crystal	symmetry	system	method	remark	result
HfZr3O8	#38	neutral oxygen vacancy defect (site 5 of 6), 24-atom cell	HSE06@PBE	-	computed largest gap near E_F 3.742 eV; computed energy gap between occupied and unoccupied states 2.127 eV
HgZnSSe	P3m1	Cu substituting for Zn, 1 in 9	r²SCAN	-	computed largest gap near E_F 0.453 eV; computed energy gap between occupied and unoccupied states 0.000 eV
ScInN2	#166	magnesium dopant on an indium site, under -2% of biaxial strain in the (0001) plane ({111} on the underlying cubic axes), 1 in 7	GGA-PBE	-	computed largest gap near E_F 1.830 eV; computed energy gap between occupied and unoccupied states 0.000 eV
Al2SeS	R3m	neutral Se-on-S antisite (site 2 of 2), 32-atom cell	PBE+D3	doubtful	computed largest gap near E_F 1.176 eV